First-principles data

Task: estimate the SevenNet-0 (machine-learned potential) result for MoCo2 (Fd-3m) (remark: without LO-TO splitting).
Answer: maximum zone-center phonon frequency (no LO-TO splitting) 397 cm⁻¹